{"formula": "SiTaZr", "sg": "P-62m", "xc": "DFT-LDA", "formation enthalpy [eV per atom]": -0.69}
{"formula": "Se2Te6TiZr3", "sg": "P2/m", "xc": "HSE06+D3(BJ)", "remark": "doubtful: it includes the strain energy of another functional's geometry", "formation enthalpy [eV per atom]": -1.07}
{"formula": "C4MoSiW2", "sg": "P3m1", "case": "P3m1-ordered, unlike-pair fraction 30%", "xc": "OFR2", "remark": "doubtful: it includes the strain energy of another functional's geometry", "formation enthalpy [eV per atom]": 0.33}
{"formula": "As2BaO4", "sg": "R-3m", "xc": "r2SCAN+D4", "formation enthalpy [eV per atom]": -1.61}
{"formula": "Au5Ir", "sg": "C2/m", "xc": "DFT (PBEsol)", "formation enthalpy [eV per atom]": 0.19}
{"formula": "Au5Hg2Mg", "sg": "I4/mmm", "xc": "r2SCAN meta-GGA", "formation enthalpy [eV per atom]": -0.15}
{"formula": "HfSe4W", "sg": "P2/m", "xc": "SG4", "remark": "doubtful: it includes the strain energy of another functional's geometry", "formation enthalpy [eV per atom]": -0.76}
{"formula": "Au2In2Sb", "sg": "P3m1", "xc": "PET-OMAD-S (machine-learned potential)", "formation enthalpy [eV per atom]": -0.03}
{"formula": "Ag4Ni5", "sg": "I4/mmm", "xc": "DFT (PBEsol)", "formation enthalpy [eV per atom]": 0.11}
{"formula": "AgCs4O2RbSe", "sg": "P4/mmm", "xc": "r2SCAN meta-GGA", "formation enthalpy [eV per atom]": -1.13}
{"formula": "AsBiHgSe", "sg": "R3m", "xc": "r2SCAN+D3(BJ)", "remark": "doubtful: it includes the strain energy of another functional's geometry", "formation enthalpy [eV per atom]": -0.01}
{"formula": "Pb2HfZrF12", "sg": "C222", "xc": "PET-MAD-S 1.6 (machine-learned potential)", "formation enthalpy [eV per atom]": -3.56}